Compound; Space group; System; Functional; Work function Φ [eV]; experiment
(02-21) VMo2 surface; P-3m1; -; DFT (r2SCAN); 4.09; -
(10-12) DyGaAl surface; P6_3/mmc; -; DFT (r2SCAN); 3.80; -
ScHfB4; Pmma; (112) surface; DFT (r2SCAN); 4.02; -
(11-20) SrNiH3 surface; P6_3/mmc; no spin; DFT (r2SCAN); 2.82; -
(110) Hf5ON4 surface; I4/m; -; DFT (r2SCAN); 3.20; -
Ti6PbTe; Pm-3; (201) surface; r²SCAN+rVV10; 3.95; -
MoSi2 (molybdenum disilicide); Fddd; (311) slab; DFT (r2SCAN); 4.52; MoSi2 (I4/mmm): work function 4.73 eV
(031) InGeTe2 surface; P2_1/c; -; r²SCAN+rVV10; 4.58; -
BiO2; P42/mnm; (110) surface; DFT (r2SCAN); 5.73; -
(001) In4Se5 surface; I4/m; -; DFT (r2SCAN); 4.39; -
Re3Ni; P63/mmc; (30-31) surface, no spin; DFT (r2SCAN); 5.03; -
W2B (ditungsten boride); I4/mcm; (312) slab; DFT (r2SCAN); 4.57; -
(100) LiCu2AlS4 surface; I-4; -; DFT (r2SCAN); 5.17; -
(10-12) Mn3Ni2Zn surface; P-3m1; -; DFT (r2SCAN); 4.50; -
(010) Zr3CuO surface; Cmcm; -; DFT (r2SCAN); 3.63; -
HoGa2 (holmium digallide); P6/mmm; (11-22) slab; DFT (r2SCAN); 4.09; -
YNbB4; Pbam; (010) surface; DFT (r2SCAN); 4.27; -
(10-10) Sc2VMoC4 surface; P6_3/mmc; -; DFT (PBEsol); 3.44; -
(10-14) AgTe3 surface; R-3m; -; DFT (r2SCAN); 4.72; -
(10-15) Zr7B2N6 surface; P-3m1; -; DFT (r2SCAN); 2.53; -
Pt2Hg; P-3m1; (10-11) surface; r²SCAN+rVV10; 4.75; -
(210) Ba2MgTaO6 surface; Fm-3m; -; r²SCAN+rVV10; 5.27; -
BaPd; P63/mmc; (10-12) surface; DFT (r2SCAN); 2.35; -
(131) TiNb2C3 surface; C2/m; -; DFT (r2SCAN); 3.62; -